Simulation summary

MnPt<sub>4</sub>Zn<sub>3</sub> (No. 47)
functional: PET-OMat-S (machine-learned potential)
Debye temperature from elastic constants: 284.5 K

TaNbO<sub>5</sub> (No. 8)
functional: AM05
Debye temperature from elastic constants: 314.1 K

Y2Pd2Pt4Si (C2/m)
functional: PET-MAD-S 1.6 (machine-learned potential)
Debye temperature from elastic constants: 247.4 K

Sc<sub>3</sub>PdO (No. 63)
functional: DFT-PBEsol
Debye temperature from elastic constants: 406.7 K

CaLaAgTe<sub>3</sub> (No. 11)
functional: DFT-r2SCAN
Debye temperature from elastic constants: 199.0 K

W<sub>2</sub>IrRh (No. 139)
functional: DFT-PBEsol
Debye temperature from elastic constants: 431.2 K

TiCoGe (Pnma)
functional: PET-OMat-S (machine-learned potential)
Debye temperature from elastic constants: 442.7 K

ordered Cd<sub>0.2</sub>Zn<sub>0.8</sub>Se<sub>0.8</sub>Te<sub>0.2</sub> (No. 119)
functional: DFT-PBEsol
Debye temperature from elastic constants: 240.1 K

Sr3In4Al2 (C2/m)
functional: DFT-PBEsol
Debye temperature from elastic constants: 248.8 K

ScInLa2Se6 (Pm)
functional: MACE-MPA-0 (machine-learned potential)
Debye temperature from elastic constants: 186.0 K

ordered Mg<sub>0.25</sub>Hg<sub>0.75</sub>S<sub>0.25</sub>Te<sub>0.75</sub> (No. 6)
functional: DFT-PBEsol
Debye temperature from elastic constants: 145.6 K

ErScP2O8 (I-4m2)
functional: MACE-MPA-0 (machine-learned potential)
Debye temperature from elastic constants: 543.7 K

Cs<sub>2</sub>CuAs (No. 63)
functional: PET-MAD-S 1.6 (machine-learned potential)
Debye temperature from elastic constants: 122.1 K

Mg<sub>3</sub>LaY<sub>2</sub>Ir<sub>3</sub> (No. 38)
functional: DFT-PBEsol
Debye temperature from elastic constants: 255.3 K

HfIn<sub>2</sub> (No. 65)
functional: DFT-PBEsol
Debye temperature from elastic constants: 251.5 K

MgHfSb (No. 69)
functional: DFT-r2SCAN
Debye temperature from elastic constants: 269.2 K

CsK2I2Br (Cmmm)
functional: DFT-r2SCAN
Debye temperature from elastic constants: 119.7 K

ScPt<sub>2</sub>Ge (No. 63)
functional: DFT-r2SCAN
Debye temperature from elastic constants: 288.7 K

Hf<sub>5</sub>In<sub>2</sub> (No. 12)
functional: DFT-PBEsol
Debye temperature from elastic constants: 212.6 K

Co<sub>3</sub>Ni<sub>2</sub>Ag<sub>3</sub> (No. 65)
functional: EAM (force field)
Debye temperature from elastic constants: 299.8 K

YScInN<sub>3</sub> (No. 59)
functional: DFT-PBEsol
Debye temperature from elastic constants: 589.9 K

ordered Cs<sub>0.8</sub>K<sub>0.2</sub>H (No. 166)
functional: DFT-PBEsol
Debye temperature from elastic constants: 163.8 K

Mn<sub>3</sub>V<sub>9</sub>Si<sub>4</sub> (No. 221)
functional: MACE-MPA-0 (machine-learned potential)
Debye temperature from elastic constants: 332.1 K

MnNiZnCd<sub>5</sub> (No. 38)
functional: PET-OMat-S (machine-learned potential)
Debye temperature from elastic constants: 242.4 K